First-principles data

Compound  Symmetry  Functional  Remark  Calculated electronic band gap [eV]
rhombohedral Na$_{3}$Co(NO$_{2}$)$_{6}$  #148  r2SCAN+U  -  2.97
DyPS₄  I4₁/acd, #142  HSE06 hybrid DFT  4f levels left out  3.21
triclinic Co$_{2}$F$_{5}$  #2  HSE06 hybrid DFT  -  1.89
hexagonal Y$_{3}$Ni$_{2}$AuIn$_{3}$  #189  r2SCAN meta-GGA  -  0.00